[v2-sregTM] rhombohedral BaRh₂Sb(112̄0) (space group R3̄m), 6.7 Å film: average DOS within approximately ±0.2 eV of the Fermi level = 0.535 states/eV per atom
[hybrid DFT (HSE06)] hexagonal CaCuIn(101̄0) (space group P6̄2m), 12.7 Å film: average DOS within approximately ±0.2 eV of the Fermi level = 0.482 states/eV per atom
[hybrid DFT (HSE06)] Y2Pd2Au (space group P4/mbm), (100) surface, 11.1 Å film (remark: doubtful): average DOS within approximately ±0.2 eV of the Fermi level = 0.368 states/eV per atom
[DFT (LDA)] monoclinic TiNiAl₆(010) (space group C2/m), 7.8 Å film: average DOS within approximately ±0.2 eV of the Fermi level = 0.664 states/eV per atom
[hybrid DFT (HSE06)] MgIr₂Sn₂, (101̄0)-cut slab, about 12 Å thick (on the ordered crystal's own axes): average DOS within approximately ±0.2 eV of the Fermi level = 0.363 states/eV per atom
[HISS] tetragonal MoAl₄(101) (space group I4/m), 12.4 Å film: average DOS within approximately ±0.2 eV of the Fermi level = 0.345 states/eV per atom
[hybrid DFT (HSE06)] MgLaSc2Pd4 (space group R-3m), (11-20) surface, 11.4 Å film: average DOS within approximately ±0.2 eV of the Fermi level = 0.535 states/eV per atom
[DFT (LDA)] tetragonal IrCoGe₂(110) (space group P4/mmm), 4.1 Å film: average DOS within approximately ±0.2 eV of the Fermi level = 1.019 states/eV per atom, spin polarisation near the Fermi level = -42.01 %, highest spin moment of any atom = 0.794 μB
[hybrid DFT (HSE06)] tetragonal Mg₃La₄Ge(110) (space group P4/mmm), 11.1 Å film: average DOS within approximately ±0.2 eV of the Fermi level = 0.626 states/eV per atom
[DFT (PBEsol)] cubic elemental rhodium (Rh) (space group Fm3̄m), (001) surface, 17.0 Å film: average DOS within approximately ±0.2 eV of the Fermi level = 1.403 states/eV per atom
[DFT (PBEsol)] hexagonal Sc₆ZnBi₂(101̄0) (space group P6̄2m), 6.7 Å film: average DOS within approximately ±0.2 eV of the Fermi level = 1.700 states/eV per atom
[BLYP] tetragonal Sc₈InS₄(101) (space group I4/m), 6.9 Å film: average DOS within approximately ±0.2 eV of the Fermi level = 0.908 states/eV per atom
[hybrid DFT (HSE06)] monoclinic Mo₂Rh₂Pt₅(001) (space group C2/m), 15.6 Å film: average DOS within approximately ±0.2 eV of the Fermi level = 0.818 states/eV per atom
[DFT (r2SCAN)] cubic VCr(111) (space group Fd3̄m), 16.6 Å film: average DOS within approximately ±0.2 eV of the Fermi level = 0.880 states/eV per atom
[MS0] Ag₈Ge, (100)-cut slab, about 9 Å thick: average DOS within approximately ±0.2 eV of the Fermi level = 0.272 states/eV per atom
[hybrid DFT (HSE06)] orthorhombic Sc₃Ir₂Cu(100) (space group Cmmm), 4.6 Å film: average DOS within approximately ±0.2 eV of the Fermi level = 0.534 states/eV per atom